[LAK on r2SCAN geometries] ZnSe (F-43m) with N on 3.12% of the Se sites (6.9×10²⁰ cm⁻³), periodic array of neutral dopants, at the undoped r2SCAN lattice, no spin-orbit coupling (remark: the same calculation in HSE06 missed its lab check): rise of the absorption edge = 0.085 eV, optical effective mass of the holes = 0.757 m_e, unscreened plasma energy = 1.12 eV
[r²SCAN] a-InGaO (In:Ga = 2:1), O atom (bonded to 3 In and 1 Ga at 1.89 to 2.36 Å), pristine structure from quench run 8 (remark: such values missed their lab check; a learned potential made the glass): quadrupole coupling C_Q of ¹⁷O = -2.46 MHz, field-gradient asymmetry η = 0.53